formula; symmetry; method; result
HgMgSe2; P63mc; RPBE; hole effective mass (harmonic mean over directions) 0.153 m0
MnCdPI; P3m1; DFT (PBE); "a 3.904 Å; lattice constant c 7.183 Å; theoretical density 5.695 g/cm³; mean nearest-neighbor separation 2.679 Å; average distance from P to its 3 nearest neighbors 2.425 Å"